Calculated properties

According to DFT (r2SCAN), tetragonal PdTl2 (I4/mmm, #139) has a calculated band gap of 0.0 eV. As measured, PdTl2 (C16, I4/mcm) has a band gap of 0 eV (a metal, no gap).
At the DFT (r2SCAN) level, tetragonal Y4Mg3S9 (I4_1/amd, #141) shows a formation energy from the elements of -2.1 eV per atom.